| crystal | symmetry | case | theory | result |
|---|---|---|---|---|
| CaMgP | I4/mmm | - | TASK | electron effective mass 0.71 electron masses |
| Pd3Au4 | Immm | (010) face, film thickness 9.8 Å | MACE-MPA-0 (machine-learned potential) | surface energy 1.28 J/m² |